| formula | space group | theory | result |
|---|---|---|---|
| Ti3Co2Si4 | C2/m | r²SCAN | average partial charge on titanium by Bader partitioning 1.40 e; average partial charge on cobalt by Bader partitioning -0.88 e; average partial charge on silicon by Bader partitioning -0.61 e |
| CsUTaO6 | Imma | r²SCAN | atomic volume 17.5 Å3/atom |